[DFT-PBEsol] AgF6RbSi (space group No. 149): elastic constant C33 = 24.15 GPa, elastic constant C44 = 10.97 GPa, speed of sound (longitudinal, polycrystalline) = 3.248 km s⁻¹
[r²SCAN+SOC] WSnTe4 (space group Cm): computed bandgap energy = 0.00 eV
[revTPSS] Ni2AuAgIn2 (space group Amm2) (remark: doubtful: it includes the strain energy of another functional's geometry): ΔHf = -0.03 eV atom⁻¹
[PBEsol+DMFT] FeNi3 (space group No. 59), -3% biaxial strain in the (001) plane, other dimensions held: largest screened d-shell local moment in the paramagnetic phase = 2.243 μB, instantaneous d-shell moment (maximum over sites) = 2.576 μB
[DFT-r2SCAN] CoNi3Sn2Y4 (space group No. 8), -1.5% biaxial strain in the (010) plane: volume per atom = 19.9 Å³ per atom
[DFT-PBEsol] HfO6RuSr2 (space group No. 12), at 10 GPa: net spin moment = 0.20 μB per atom
[DFT-PBEsol] Co2F6Pb (space group No. 162): volume per atom = 14.3 Å³ per atom
[DFT-r2SCAN] Ag5Si (space group No. 38), +1% uniaxial strain along [100]: lattice parameter along the a axis = 4.731 angstrom, length of lattice vector b = 2.856 angstrom, c = 15.07 angstrom, mass density = 9.256 g/cm^3, average nearest-neighbor distance = 2.850 angstrom, min. Si–1NN distance = 2.848 angstrom